Relaxed structures from a DFT study of an O vacancy near the interface of HfO2 on Ge(001)

They can include metastable forms and reference structures, such as a clean host or a free molecule. Learned potentials proposed many of the starting structures, and made any amorphous part.

A periodic cell (Ge88H4Hf37O85, charge -2), relaxed in r2SCAN:
214
Lattice="11.3521 0 0 0 11.3521 0 -0.0988 -0.4446 27.7928" pbc="T T T"
Ge 2.529 0.152 0.083
Ge 10.961 3.487 0.363
Ge 8.145 5.494 0.546
Ge 5.855 7.97 0.508
Ge 11.067 8.908 0.493
Ge 8.784 0.172 0.717
Ge 3.252 4.957 0.712
Ge 5.081 3.184 0.757
Ge 9.832 7.046 1.668
Ge 7.09 9.871 1.685
Ge 4.024 1.244 1.837
Ge 4.168 6.901 1.935
Ge 1.424 10.08 1.867
Ge 10.24 1.646 2.011
Ge 1.389 4.022 2.006
Ge 6.929 4.081 2.083
Ge 11.328 5.658 3.193
Ge 2.737 8.463 3.221
Ge 8.47 8.454 3.215
Ge 5.618 11.263 3.158
Ge -0.002 -0.04 3.416
Ge 2.8 2.658 3.433
Ge 8.514 2.741 3.38
Ge 5.629 5.627 3.458
Ge 7.048 1.275 4.684
Ge 9.895 4.281 4.717
Ge 1.359 7.038 4.681
Ge 9.884 9.849 4.712
Ge 4.219 9.866 4.658
Ge 4.205 4.135 4.791
Ge 7.073 7.094 4.757
Ge 1.386 1.337 4.883
Ge 8.46 -0.095 6.132
Ge 5.674 2.724 6.14
Ge 2.768 5.601 6.117
Ge 11.313 8.436 6.125
Ge 2.844 -0.098 6.194
Ge 11.297 2.826 6.178
Ge 8.487 5.67 6.172
Ge 5.624 8.485 6.15
Ge 7.07 4.182 7.544
Ge 4.189 7.02 7.532
Ge 4.272 1.341 7.603
Ge 9.866 1.355 7.55
Ge 1.393 4.223 7.601
Ge 9.921 7.055 7.608
Ge 1.383 9.83 7.561
Ge 7.068 9.875 7.593
Ge 11.308 -0.082 8.945
Ge 5.615 5.595 8.941
Ge 5.682 -0.069 9.033
Ge 2.838 2.786 8.989
Ge 8.491 2.797 8.986
Ge -0.024 5.627 9.025
Ge 2.775 8.406 8.984
Ge 8.512 8.489 9.024
Ge 1.381 1.336 10.326
Ge 7.05 7.019 10.332
Ge 7.11 1.378 10.43
Ge 4.231 4.218 10.45
Ge 9.94 4.175 10.424
Ge 4.21 9.828 10.36
Ge 1.354 7.053 10.479
Ge 9.943 9.905 10.489
Ge 2.776 -0.09 11.72
Ge 0.017 2.703 11.808
Ge 5.674 2.768 11.838
Ge 8.498 5.655 11.75
Ge 5.619 8.4 11.755
Ge 8.588 0.051 11.902
Ge 2.727 5.585 11.873
Ge -0.006 8.493 11.98
Ge 4.131 1.346 13.127
Ge 7.047 9.93 13.071
Ge 7.263 4.096 13.184
Ge 4.174 7 13.227
Ge 1.314 4.147 13.293
Ge 9.883 7.001 13.318
Ge 1.471 9.971 13.364
Ge 10.066 1.379 13.451
Ge 5.858 5.663 14.31
Ge 5.497 -0.153 14.428
Ge 10.821 5.123 14.53
Ge 8.192 8.361 14.513
Ge 2.667 2.584 14.636
Ge 9.137 3.316 14.644
Ge 3.187 8.767 14.618
O 6.753 7.242 14.719
Ge 0.327 0.171 14.971
O 4.414 10 15.258
H 6.285 0.562 15.545
O 1.585 1.401 15.61
O 3.833 3.153 15.761
H 11.269 5.417 15.947
O 5.81 5.263 16.041
O 2.598 8.494 16.226
O 8.07 8.798 16.239
O 2.992 5.72 16.274
O 8.796 3.024 16.371
O 10.92 10.898 16.413
O 8.454 5.935 16.682
Hf 6.601 7.127 16.865
O 0.001 7.976 17.075
O 4.928 7.997 17.276
O 4.273 0.602 17.36
Hf 4.054 4.45 17.362
Hf 1.861 6.94 17.42
O 8.098 0.556 17.503
O 5.847 3.026 17.464
Hf 7.547 4.187 17.512
Hf 4.061 9.784 17.558
O 2.091 10.601 17.567
Hf 6.177 1.098 17.938
Hf 2.374 1.224 17.892
O 2.302 3.281 17.892
O 0.298 5.677 17.895
O 6.127 10.295 17.911
Hf 0.256 9.764 18.093
Hf 8.169 9.878 18.087
Hf 9.858 6.781 18.201
O 5.912 5.603 18.383
Hf 9.726 1.607 18.533
O 7.642 7.731 18.516
O 0.471 1.215 18.663
O 2.871 5.629 18.795
O 10.525 3.537 18.912
O 1.905 8.32 18.925
O 9.858 8.697 18.93
O 9.83 10.966 18.944
O 8.076 2.759 19.031
O 8.4 5.272 18.989
Hf 1.032 4.239 19.149
O 4.025 9.873 19.599
O 5.75 0.892 19.85
O 4.252 3.678 19.843
O 2.844 1.058 19.866
Hf 6.846 6.456 19.938
O 7.672 10.112 20.044
O 10.289 6.248 20.117
O 0.667 10.256 20.07
Hf 9.208 4.066 20.476
O 5.962 8.137 20.538
O 10.09 1.629 20.674
O 1.266 2.902 20.735
Hf 5.743 10.211 20.706
Hf 0.895 0.882 20.832
Hf 3.464 5.397 20.773
Hf 2.418 9.094 20.773
Hf 4.438 2.036 20.901
O 1.356 5.419 20.885
Hf 9.501 10.165 20.925
O 7.927 5.454 21.336
O 3.366 7.325 21.297
O 5.419 5.749 21.437
O 10.553 4.387 21.941
O 9.44 8.416 21.904
Hf 10.974 6.632 21.958
O 8.183 3.039 22.071
O 0.86 8.317 22.12
O 4.124 9.505 22.098
O 1.963 10.838 22.1
O 8.295 0.025 22.22
O 10.801 -0.249 22.274
O 5.42 0.277 22.267
Hf 5.142 7.705 22.419
O 3.226 1.719 22.491
O 5.396 3.101 22.461
Hf 1.095 3.932 22.521
O 3.141 4.362 22.479
Hf 9.561 1.663 22.734
Hf 6.798 4.488 22.692
O 6.712 9.19 22.728
O 0.308 2.024 23.119
Hf 3.632 -0.156 23.366
O 6.763 6.641 23.395
O 0.855 5.782 23.466
O 9.599 6.385 23.47
Hf 0.572 9.833 23.47
Hf 8.364 8.087 23.706
Hf 6.821 -0.247 23.794
Hf 3.919 3.147 23.963
O 4.583 7.401 24.33
O 10.28 9.034 24.445
O 2.368 9.888 24.42
O 8.819 0.773 24.502
O 9.559 3.15 24.543
O 1.877 3.635 24.539
O 7.373 4.393 24.62
O 4.997 10.362 24.642
O 6.41 1.615 24.716
O 4.863 4.669 24.838
O 3.089 1.349 24.919
O 0.082 -0.047 25.006
O 7.891 9.725 24.956
Hf 1.117 1.735 25.086
Hf 9.345 5.226 25.106
Hf 6.051 6.237 25.334
Hf 1.506 5.675 25.424
O 8.112 6.854 25.492
Hf 7.988 2.391 25.592
Hf 3.679 8.81 25.601
Hf 9.608 10.585 25.614
O 2.177 7.478 25.719
O 11.028 5.535 26.092
O 5.258 7.751 26.62
O 0.349 2.271 26.766
O 8.432 4.106 26.863
O 2.601 4.857 26.894
H 0.151 8.036 26.92
O 8.45 0.654 26.959
H 5.511 2.454 27.115
O 3.527 9.736 27.342
O 6.657 6.028 27.633
O 9.826 9.85 27.596

A periodic cell (Ge88H4Hf37O85, charge -1, net moment 1 μB), relaxed in r2SCAN:
214
Lattice="11.3521 0 0 0 11.3521 0 -0.0988 -0.4446 27.7928" pbc="T T T"
Ge 2.591 0.099 0.412
Ge 0.711 2.103 0.53
Ge 5.882 7.941 0.499
Ge 11.096 8.846 0.494
Ge 3.281 4.958 0.615
Ge 8.173 5.5 0.566
Ge 8.805 0.079 0.7
Ge 5.1 3.194 0.703
Ge 9.817 7.058 1.688
Ge 7.094 9.839 1.684
Ge 4.115 1.323 1.918
Ge 1.397 4.052 1.899
Ge 4.168 6.891 1.902
Ge 1.355 9.984 1.964
Ge 10.147 1.553 2.061
Ge 6.914 4.095 2.07
Ge 11.297 5.63 3.142
Ge 2.758 8.425 3.249
Ge 8.47 8.454 3.238
Ge 5.643 11.237 3.182
Ge 2.778 2.718 3.432
Ge 8.46 2.749 3.388
Ge 5.612 5.629 3.45
Ge 11.337 -0.047 3.483
Ge 7.032 1.268 4.713
Ge 9.9 4.256 4.703
Ge 1.34 6.999 4.667
Ge 9.867 9.838 4.748
Ge 4.225 9.851 4.67
Ge 4.198 4.155 4.802
Ge 7.069 7.081 4.757
Ge 1.405 1.349 4.887
Ge 5.65 2.723 6.149
Ge 2.759 5.605 6.132
Ge 11.308 8.416 6.125
Ge 2.854 -0.099 6.196
Ge 8.451 -0.095 6.157
Ge 11.298 2.818 6.182
Ge 8.493 5.657 6.159
Ge 5.629 8.475 6.159
Ge 7.064 4.184 7.538
Ge 4.18 7.027 7.539
Ge 4.262 1.344 7.617
Ge 9.863 1.358 7.56
Ge 1.384 4.223 7.607
Ge 9.909 7.047 7.609
Ge 1.375 9.829 7.551
Ge 7.058 9.872 7.604
Ge 11.303 -0.085 8.947
Ge 5.61 5.599 8.94
Ge 5.679 -0.065 9.037
Ge 2.825 2.789 8.999
Ge 8.481 2.803 8.985
Ge -0.032 5.63 9.025
Ge 2.767 8.417 8.986
Ge 8.502 8.485 9.029
Ge 1.369 1.339 10.328
Ge 7.039 7.019 10.343
Ge 7.106 1.382 10.431
Ge 9.926 4.189 10.421
Ge 4.207 9.835 10.357
Ge 4.226 4.225 10.45
Ge 1.344 7.059 10.476
Ge 9.933 9.905 10.49
Ge 2.782 -0.079 11.711
Ge -0.001 2.714 11.798
Ge 5.675 2.778 11.837
Ge 8.493 5.666 11.764
Ge 5.604 8.403 11.76
Ge 8.578 0.055 11.902
Ge 2.719 5.595 11.869
Ge -0.015 8.496 11.979
Ge 4.128 1.363 13.122
Ge 7.032 9.935 13.072
Ge 7.262 4.099 13.194
Ge 4.162 7.003 13.236
Ge 1.299 4.156 13.278
Ge 9.873 7.018 13.338
Ge 1.479 9.973 13.333
Ge 10.059 1.389 13.44
Ge 5.854 5.671 14.31
Ge 5.476 -0.148 14.423
Ge 10.815 5.129 14.532
Ge 8.175 8.383 14.536
Ge 2.661 2.606 14.62
Ge 3.161 8.765 14.625
Ge 9.135 3.316 14.66
O 6.747 7.248 14.724
Ge 0.345 0.184 14.913
O 4.375 10.019 15.249
H 6.269 0.533 15.557
O 1.587 1.414 15.583
O 3.811 3.197 15.75
H 11.269 5.415 15.95
O 5.79 5.276 16.041
O 2.537 8.523 16.231
O 2.946 5.763 16.268
O 8.012 8.832 16.261
O 10.934 10.874 16.323
O 8.792 3.026 16.394
O 8.425 5.945 16.69
Hf 6.57 7.141 16.87
O 11.258 7.986 17.072
O 4.924 8.07 17.217
O 4.25 0.598 17.336
Hf 4.011 4.494 17.356
Hf 1.785 6.952 17.414
O 8.009 0.555 17.482
O 5.801 3.059 17.471
Hf 7.509 4.198 17.501
Hf 3.997 9.82 17.544
O 2.045 10.629 17.581
Hf 6.131 1.139 17.945
Hf 2.328 1.26 17.883
O 2.273 3.318 17.879
O 0.226 5.689 17.904
Hf 0.204 9.785 18.04
Hf 8.111 9.886 18.131
Hf 9.793 6.808 18.22
O 6.069 10.302 18.156
O 5.836 5.649 18.38
Hf 9.681 1.619 18.499
O 7.621 7.741 18.53
O 0.434 1.278 18.609
O 2.816 5.668 18.784
O 9.825 10.95 18.755
O 1.825 8.344 18.909
O 8.028 2.76 19.025
O 10.458 3.536 18.959
O 8.307 5.284 18.996
O 9.843 8.701 19.028
Hf 0.975 4.242 19.14
O 3.943 9.89 19.57
O 2.809 1.09 19.85
O 4.21 3.722 19.846
O 5.719 0.967 19.857
Hf 6.784 6.452 19.957
O 10.192 6.23 20.122
O 7.744 10.211 20.121
O 0.53 10.292 20.066
Hf 9.12 4.108 20.484
O 5.977 8.179 20.538
O 10.055 1.427 20.63
Hf 5.717 10.241 20.588
O 1.216 2.926 20.716
Hf 2.392 9.093 20.748
Hf 3.414 5.435 20.759
Hf 9.651 10.138 20.835
Hf 0.885 0.903 20.86
Hf 4.404 2.08 20.899
O 1.3 5.442 20.866
O 3.35 7.361 21.276
O 7.831 5.437 21.37
O 5.361 5.776 21.46
O 10.495 4.416 21.915
Hf 10.915 6.659 21.938
O 9.46 8.436 21.899
O 0.851 8.289 22.046
O 4.159 9.533 22.038
O 1.96 10.821 22.048
O 8.163 3.044 22.088
O 5.399 0.288 22.242
O 10.812 -0.324 22.322
O 8.301 0.043 22.407
Hf 5.141 7.728 22.421
O 3.179 1.73 22.469
O 5.351 3.085 22.499
Hf 1.005 3.967 22.493
O 3.062 4.387 22.458
Hf 9.504 1.606 22.675
Hf 6.765 4.469 22.805
O 6.72 9.149 22.81
O 0.299 1.974 22.97
Hf 3.61 -0.161 23.317
O 6.764 6.642 23.401
O 0.81 5.824 23.467
O 9.573 6.427 23.47
Hf 0.603 9.756 23.451
Hf 8.379 8.154 23.715
Hf 6.749 -0.279 23.782
Hf 3.793 3.2 23.921
O 4.581 7.429 24.334
O 2.466 9.729 24.263
O 9.746 3.4 24.546
O 1.759 3.643 24.503
O 10.331 8.987 24.456
O 9.546 0.975 24.664
O 6.935 1.557 24.686
O 7.451 4.47 24.732
O 4.939 4.671 24.666
O 4.967 10.442 24.668
O 2.939 1.35 24.873
Hf 0.955 1.715 24.947
O 8.018 9.893 24.929
O 0.382 -0.253 25.089
Hf 9.388 5.349 25.149
Hf 6.084 6.257 25.313
Hf 1.484 5.705 25.407
O 8.095 6.982 25.508
Hf 3.673 8.81 25.608
Hf 9.782 10.578 25.628
Hf 8.4 2.396 25.671
O 2.191 7.48 25.789
O 11.064 5.692 26.167
O 5.273 7.769 26.629
O 0.124 2.166 26.689
O 2.712 4.791 26.759
O 8.578 0.603 26.979
O 8.667 4.094 26.99
H 0.263 8.011 26.953
H 5.51 2.404 27.077
O 3.466 9.814 27.319
O 6.681 6 27.614
O 9.895 9.797 27.623

A periodic cell (Ge88H4Hf37O85, charge -1, net moment 1 μB), relaxed in r2SCAN:
214
Lattice="11.3521 0 0 0 11.3521 0 -0.0988 -0.4446 27.7928" pbc="T T T"
Ge 2.567 0.181 0.03
Ge 8.196 5.519 0.547
Ge 5.895 7.981 0.48
Ge 11.081 8.93 0.473
Ge 11.107 3.258 0.567
Ge 8.727 0.126 0.663
Ge 5.1 3.213 0.742
Ge 3.344 5.04 0.676
Ge 9.837 7.098 1.668
Ge 7.07 9.876 1.696
Ge 4.018 1.281 1.809
Ge 1.433 10.123 1.821
Ge 4.211 6.961 1.941
Ge 1.468 4.222 2.01
Ge 10.067 1.554 2.068
Ge 6.933 4.13 2.068
Ge 11.303 5.732 3.212
Ge 2.741 8.511 3.199
Ge 8.471 8.482 3.222
Ge 5.602 11.298 3.15
Ge 0.022 -0.026 3.414
Ge 2.775 2.692 3.401
Ge 8.46 2.79 3.416
Ge 5.637 5.658 3.461
Ge 7.02 1.291 4.699
Ge 9.899 4.302 4.719
Ge 1.369 7.089 4.681
Ge 4.216 9.892 4.653
Ge 9.878 9.88 4.712
Ge 4.192 4.17 4.773
Ge 7.075 7.119 4.763
Ge 1.375 1.38 4.874
Ge 8.453 -0.07 6.135
Ge 5.644 2.746 6.139
Ge 2.763 5.632 6.114
Ge 5.616 8.507 6.147
Ge 11.308 8.468 6.127
Ge 2.834 -0.071 6.179
Ge 11.287 2.848 6.185
Ge 8.485 5.69 6.17
Ge 7.06 4.2 7.539
Ge 4.184 7.044 7.536
Ge 4.253 1.358 7.601
Ge 9.858 1.374 7.558
Ge 1.389 4.244 7.593
Ge 9.916 7.072 7.604
Ge 1.376 9.858 7.56
Ge 7.06 9.891 7.587
Ge 5.606 5.609 8.94
Ge 5.665 -0.06 9.02
Ge 11.3 -0.067 8.952
Ge 2.822 2.799 8.986
Ge 8.476 2.812 8.99
Ge -0.031 5.638 9.017
Ge 2.764 8.428 8.989
Ge 8.5 8.501 9.015
Ge 1.376 1.348 10.334
Ge 7.044 7.03 10.327
Ge 7.087 1.38 10.418
Ge 4.217 4.226 10.444
Ge 9.939 4.189 10.425
Ge 4.203 9.845 10.368
Ge 1.341 7.056 10.473
Ge 9.928 9.907 10.483
Ge 2.774 -0.071 11.738
Ge 8.499 5.675 11.745
Ge 0.009 2.704 11.819
Ge 5.659 2.774 11.828
Ge 5.606 8.397 11.752
Ge 8.554 0.045 11.883
Ge 2.716 5.588 11.872
Ge -0.024 8.483 11.97
Ge 7.262 4.098 13.148
Ge 7.031 9.918 13.07
Ge 4.134 1.366 13.16
Ge 4.173 6.987 13.227
Ge 1.306 4.157 13.312
Ge 9.871 7.006 13.338
Ge 1.463 9.943 13.337
Ge 10.028 1.36 13.422
Ge 5.862 5.64 14.305
Ge 5.482 -0.175 14.435
Ge 10.794 5.111 14.542
Ge 8.167 8.358 14.534
Ge 9.109 3.299 14.62
Ge 3.167 8.741 14.62
Ge 2.61 2.551 14.676
O 6.744 7.215 14.714
Ge 0.252 0.094 14.908
O 4.38 9.986 15.246
O 1.474 1.348 15.539
H 6.29 0.497 15.563
O 5.804 5.195 16.023
H 11.24 5.382 15.966
O 3.562 2.85 16.092
O 2.573 8.446 16.222
O 8.722 2.996 16.332
O 2.974 5.619 16.339
O 7.99 8.79 16.253
O 10.875 10.794 16.342
O 8.44 5.905 16.681
Hf 6.564 7.091 16.862
O -0.01 7.911 17.034
O 4.927 8.018 17.225
O 4.297 0.515 17.333
Hf 1.821 6.893 17.422
O 8.071 0.484 17.487
O 5.786 2.997 17.49
Hf 7.494 4.154 17.491
Hf 3.98 4.389 17.515
O 2.062 10.625 17.534
Hf 3.999 9.773 17.569
Hf 2.399 1.287 17.715
Hf 6.184 1.066 17.933
O 0.247 5.64 17.922
Hf 0.236 9.709 18.043
O 2.186 3.314 18.074
Hf 8.159 9.804 18.141
Hf 9.815 6.711 18.207
O 6.096 10.247 18.158
O 5.843 5.587 18.373
Hf 9.723 1.54 18.512
O 7.605 7.684 18.523
O 0.482 1.183 18.577
O 9.846 10.885 18.842
O 2.805 5.66 18.871
O 1.878 8.319 18.892
O 9.85 8.609 18.879
O 8.037 2.699 19
O 10.459 3.463 18.968
O 8.331 5.234 18.983
Hf 0.906 4.256 19.273
O 3.955 9.873 19.588
O 2.863 1.095 19.745
O 5.75 0.935 19.838
O 4.237 3.73 19.82
Hf 6.787 6.412 19.938
O 7.744 10.136 20.112
O 0.579 10.199 20.066
O 10.238 6.121 20.18
Hf 9.083 4.007 20.485
O 5.958 8.131 20.508
O 10.091 1.376 20.614
Hf 5.753 10.208 20.589
Hf 0.981 0.839 20.682
Hf 4.421 2.057 20.85
O 1.26 2.862 20.801
Hf 3.419 5.412 20.825
Hf 2.419 9.075 20.76
Hf 9.589 10.323 20.94
O 1.269 5.43 20.994
O 7.847 5.401 21.348
O 3.354 7.332 21.324
O 5.375 5.756 21.473
O 10.476 3.965 21.932
Hf 11.001 6.707 21.945
O 9.544 8.521 21.904
O 2.024 10.815 22.001
O 8.098 2.99 22.094
O 0.905 8.303 22.147
O 4.177 9.509 22.053
O 5.464 0.274 22.208
O 8.376 0.088 22.295
O 10.899 -0.184 22.357
O 5.371 3.101 22.414
Hf 5.181 7.729 22.412
O 3.245 1.709 22.459
O 3.081 4.345 22.493
Hf 1.049 3.876 22.603
Hf 9.675 1.786 22.736
O 6.768 9.186 22.716
Hf 6.761 4.469 22.773
Hf 3.685 -0.163 23.293
O 0.376 2.018 23.324
O 9.584 6.4 23.384
O 6.809 6.669 23.381
O 0.705 5.706 23.514
Hf 0.612 9.857 23.475
Hf 6.861 -0.203 23.727
Hf 8.407 8.16 23.655
Hf 3.923 3.151 23.926
O 4.622 7.42 24.323
O 2.439 9.902 24.359
O 9.092 0.907 24.549
O 9.631 3.302 24.514
O 10.334 9.051 24.451
O 1.926 3.653 24.62
O 4.996 4.688 24.638
O 5.037 10.382 24.604
O 6.58 1.641 24.682
O 7.45 4.457 24.716
O 3.166 1.36 24.901
O 7.964 9.824 24.904
O 0.234 -0.107 25.104
Hf 9.427 5.314 25.082
Hf 1.203 1.705 25.174
Hf 6.13 6.274 25.301
Hf 1.514 5.707 25.432
O 8.165 6.931 25.471
Hf 8.129 2.446 25.583
O 2.195 7.515 25.649
Hf 3.725 8.839 25.556
Hf 9.687 10.628 25.598
O 11.067 5.625 26.169
O 5.3 7.773 26.604
O 0.259 2.246 26.818
O 8.629 4.092 26.947
O 2.716 4.94 26.859
H 0.167 8.058 26.904
O 8.469 0.659 26.954
H 5.499 2.507 27.089
O 3.55 9.757 27.315
O 6.711 6.04 27.611
O 9.829 9.857 27.595

A periodic cell (Ge88H4Hf37O85, charge +1, net moment 1 μB), relaxed in r2SCAN:
214
Lattice="11.3521 0 0 0 11.3521 0 -0.0988 -0.4446 27.7928" pbc="T T T"
Ge 11.102 8.821 0.437
Ge 3.338 4.931 0.531
Ge 5.87 7.95 0.543
Ge 0.679 2.078 0.584
Ge 5.154 3.174 0.648
Ge 8.152 5.535 0.574
Ge 8.808 0.031 0.655
Ge 2.476 0.157 0.671
Ge 9.841 7.048 1.668
Ge 7.128 9.81 1.698
Ge 4.196 1.341 1.931
Ge 1.49 4.024 1.863
Ge 4.182 6.838 1.906
Ge 1.303 9.876 2.027
Ge 10.159 1.404 2.087
Ge 6.945 4.07 2.054
Ge 11.321 5.574 3.097
Ge 8.509 8.425 3.245
Ge 5.685 11.201 3.185
Ge 2.791 8.366 3.265
Ge 2.826 2.703 3.444
Ge 8.529 2.734 3.357
Ge 5.633 5.579 3.452
Ge -0.004 11.232 3.557
Ge 1.366 6.931 4.649
Ge 7.095 1.242 4.683
Ge 9.946 4.227 4.695
Ge 7.096 7.044 4.742
Ge 4.256 9.819 4.665
Ge 4.238 4.124 4.822
Ge 9.876 9.775 4.792
Ge 1.442 1.321 4.883
Ge 5.706 2.689 6.141
Ge 2.789 5.569 6.141
Ge -0.013 8.349 6.129
Ge -0.015 2.79 6.184
Ge 8.526 5.625 6.151
Ge 5.664 8.442 6.154
Ge 2.89 11.223 6.196
Ge 8.478 11.227 6.168
Ge 9.9 1.329 7.55
Ge 7.104 4.153 7.53
Ge 4.218 6.997 7.532
Ge 1.411 9.784 7.533
Ge 4.31 1.309 7.604
Ge 1.417 4.191 7.607
Ge 9.938 7.003 7.611
Ge 7.09 9.837 7.6
Ge -0.013 -0.123 8.938
Ge 5.652 5.572 8.943
Ge 5.721 -0.095 9.039
Ge 2.87 2.76 8.994
Ge 8.522 2.773 8.987
Ge 0.003 5.597 9.036
Ge 2.808 8.389 8.988
Ge 8.535 8.452 9.034
Ge 1.408 1.308 10.306
Ge 7.075 6.992 10.345
Ge 4.258 9.804 10.344
Ge 7.149 1.352 10.424
Ge 4.266 4.2 10.444
Ge 9.958 4.16 10.415
Ge 1.384 7.031 10.467
Ge 9.967 9.875 10.482
Ge 2.833 -0.099 11.702
Ge 0.037 2.685 11.793
Ge 5.717 2.752 11.838
Ge 8.53 5.638 11.78
Ge 5.642 8.382 11.781
Ge 8.612 0.021 11.914
Ge 2.764 5.577 11.881
Ge 0.026 8.47 11.978
Ge 4.18 1.335 13.109
Ge 7.06 9.916 13.089
Ge 7.294 4.071 13.192
Ge 1.335 4.132 13.26
Ge 4.191 6.996 13.252
Ge 9.922 6.99 13.335
Ge 1.533 9.951 13.293
Ge 10.092 1.374 13.425
Ge 5.886 5.648 14.328
Ge 5.511 -0.157 14.457
Ge 10.865 5.106 14.543
Ge 8.213 8.346 14.537
Ge 2.712 2.592 14.611
Ge 9.165 3.302 14.675
O 6.788 7.216 14.728
Ge 3.195 8.768 14.661
Ge 0.425 0.176 14.872
O 4.385 10.035 15.27
H 6.295 0.552 15.569
O 1.645 1.4 15.555
O 3.864 3.232 15.698
H -0.029 5.394 15.96
O 5.832 5.254 16.053
O 2.526 8.521 16.231
O 11.024 10.798 16.236
O 2.987 5.772 16.265
O 8.076 8.797 16.253
O 8.8 3.021 16.393
O 8.454 5.93 16.705
Hf 6.585 7.13 16.891
O -0.061 7.945 17.066
O 4.94 8.076 17.197
O 4.28 0.64 17.415
Hf 4.035 4.489 17.356
Hf 1.824 6.936 17.424
O 8.033 0.584 17.492
O 5.791 3.061 17.497
Hf 7.504 4.183 17.513
Hf 4.061 9.832 17.622
O 2.095 10.64 17.589
Hf 2.362 1.256 17.93
O 2.311 3.309 17.856
O 0.247 5.665 17.909
Hf 6.17 1.156 18.043
Hf 0.267 9.757 17.974
O 6.117 10.339 17.988
Hf 8.103 9.891 18.078
Hf 9.814 6.76 18.214
O 5.82 5.662 18.388
Hf 9.684 1.599 18.495
O 7.619 7.75 18.544
O 0.439 1.32 18.591
O 9.881 10.89 18.609
O 2.832 5.638 18.791
O 1.927 8.365 18.883
O 8 2.742 19.02
O 10.432 3.536 18.98
O 8.272 5.28 19.013
O 9.922 8.634 19.05
Hf 0.978 4.201 19.123
O 4.073 9.896 19.647
O 2.791 1.064 19.9
O 4.198 3.679 19.921
O 5.762 0.894 19.958
Hf 6.764 6.457 19.985
O 0.556 10.294 20.018
O 10.166 6.184 20.126
O 7.808 10.192 20.091
Hf 9.103 4.128 20.499
O 9.998 1.326 20.561
O 5.989 8.179 20.61
O 1.187 2.917 20.718
Hf 2.426 9.119 20.747
Hf 9.751 9.966 20.688
Hf 3.396 5.411 20.775
Hf 5.816 10.24 20.818
Hf 0.852 0.905 20.862
O 1.282 5.41 20.854
Hf 4.405 2.033 20.963
O 3.313 7.357 21.28
O 7.791 5.426 21.401
O 5.326 5.778 21.479
Hf 10.867 6.656 21.944
O 9.375 8.375 21.878
O 10.456 4.461 21.955
O 0.781 8.312 21.976
O 8.169 3.027 22.102
O 4.098 9.528 22.11
O 1.889 10.843 22.076
O 10.685 10.947 22.269
O 5.281 0.312 22.373
Hf 5.066 7.716 22.449
O 8.035 0.089 22.461
O 3.123 1.782 22.501
Hf 0.954 3.967 22.483
O 3.022 4.442 22.529
Hf 9.383 1.458 22.556
O 5.32 3.075 22.551
O 6.622 9.198 22.822
O 0.215 1.947 22.883
Hf 6.738 4.454 22.852
Hf 3.484 -0.123 23.401
O 6.717 6.647 23.437
Hf 0.539 9.739 23.427
O 0.783 5.866 23.478
O 9.541 6.457 23.503
Hf 8.322 8.169 23.709
Hf 6.633 -0.234 23.934
Hf 3.725 3.221 23.951
O 2.389 9.658 24.25
O 4.55 7.494 24.399
O 10.264 8.99 24.442
O 1.664 3.654 24.504
O 9.541 1.034 24.61
O 5.022 4.68 24.65
O 7.601 4.343 24.696
O 6.91 1.567 24.815
O 10.01 3.456 24.754
O 4.841 10.483 24.778
O 2.746 1.365 24.864
Hf 0.72 1.793 24.908
O 7.964 9.902 24.949
O 0.321 -0.241 25.03
Hf 9.42 5.392 25.181
Hf 6.013 6.333 25.342
Hf 1.458 5.721 25.398
O 8.032 6.985 25.527
Hf 8.449 2.486 25.648
Hf 9.747 10.612 25.594
Hf 3.578 8.879 25.676
O 2.182 7.466 25.881
O 11.075 5.773 26.23
O 2.776 4.744 26.671
O 5.194 7.855 26.714
O 0.016 2.041 26.771
H 0.359 8.031 26.931
O 8.598 0.595 26.977
H 5.561 2.337 27.04
O 8.665 4.131 27.026
O 3.061 10.098 27.186
O 6.642 6.023 27.631
O 9.908 9.769 27.583
